DFT results

With PBEsol ΔSCF on r2SCAN+rVV10 geometries, we obtain for a surface Cu atom (bonded to 9 Cu, and to Cl and Mo of the adsorbate; 0.1 Å above the adsorbate-free surface's top heavy atom) beside the adsorbed product of the step MoOCl4 → MoOCl3* + Cl* on pristine copper (111) substrate (coverage 1.14 × 10¹⁴ cm⁻²) (remark: its lab check passed, but had no case like this; may be in another magnetic state; the product may have lower forms) a core-level Cu 2p3/2 binding energy (from the Fermi level, calibrated to one measured line) of 932.64 eV and a core-level Cu 2p3/2 binding-energy shift (relative to the substrate's own line) of -0.17 eV.